* Cu1 Se1 Y2 (100) surface [Cmcm], 15.4 Å thick film: vdW-DF3-opt1 electronic density of states near the Fermi level (within about 0.2 eV) 0.796 states/eV per atom
* ScIBr [P21/m], sheet, 4 layers: rVV10 cleavage energy Ecl 0.3 J/m²
* C1 Lu8 N1 O6 [Fm-3m]: SOGGA (remark: doubtful: it includes the strain energy of another functional's geometry) ΔEf -2.5 eV atom⁻¹
* In3Bi3S8 [R-3m], Pb substituting for In (6-fold site), 1 in 6: WC electronic density of states near the Fermi level (within about 0.4 eV) 0.196 states/eV per atom
* Co1 P2 U1 (100) surface [P4/nmm], 3.7 Å thick film: BEEF-vdW magnetization M 0.6 Bohr magnetons per atom
* Co4 Nb1 Si4 Ti3 [Pm]: r2SCAN meta-GGA ρ_calc 5.596 g/cm³, mean nearest-neighbor separation 2.376 Å, unit cell dimension a 6.604 Å, b-axis lattice constant 3.809 Å, unit cell dimension c 7.238 Å, angle between the a and c axes of the conventional cell 107.7 deg
* Ag3PSe4 [Pmn21], Pd substituting for P, 1 in 4: r2SCAN+rVV10 (remark: doubtful: it includes the strain energy of another functional's geometry) energy of substitution 1.3 eV
* MnPd4Cu4 [I4/mmm], (100) surface, 7.9 Å film: HISS WF 4.6 eV
* Li6 Nb1 O8 Ta1 [P-1]: MS-B86bl electron band mass 1.06 mₑ
* B4 Mo2 Ti3 W1 [Amm2], neutral antisite molybdenum on the titanium sublattice (12-fold site), cell size N_atoms = 30: r2SCAN meta-GGA mean outward displacement of first-shell atoms from the defect site -0.003 Å, max. displacement of host atoms 0.016 Å
* cubic CeO2, substitutional carbon on the oxygen site, site fraction 1/32: r2SCAN meta-GGA net magnetic moment of the simulation cell (spin only) 2 μB, largest atomic spin magnetic moment 1.315 μB
* Ti2TaNbC3 [R3m]: SG4 (remark: doubtful: it includes the strain energy of another functional's geometry) ΔEf -0.7 eV atom⁻¹
* Mo3 N6 Ti1 Zr2 [P312], neutral antisite zirconium on the molybdenum sublattice (site 1 of 3), cell size N_atoms = 36: r2SCAN meta-GGA mean outward displacement of first-shell atoms from the defect site 0.026 Å, max. displacement of host atoms 0.126 Å
* TiVO3 [R32], neutral O vacancy (site 2 of 2), 40-atom cell: r2SCAN meta-GGA mean outward displacement of first-shell atoms from the defect site -0.022 Å, max. displacement of host atoms 0.087 Å
* Co4 Fe1 Mn5 (110) surface [P4/mmm], 4.0 Å thick film: PBEsol+SOC WF 4.1 eV
* C1 Ca1 Cs1 F1 O3 [P-62m], substitutional boron on the carbon site (site 2 of 2), site fraction 1/6: r2SCAN meta-GGA energy of substitution -0.2 eV